Simulation summary

With DFT-r2SCAN, we obtain for Hf3Fe8Zn [R3m, no. 160] a mean Bader charge on hafnium atoms of 1.38 e, a mean Bader charge on iron atoms of -0.51 e and a mean Bader charge on zinc atoms of -0.08 e.